DFT-r2SCAN gives LaPtSiN [P4/nmm] a CIELAB lightness L* of 62, a CIE a* of 0.00, a b* value of 2 and a chroma (C*<sub>ab</sub>) of 2.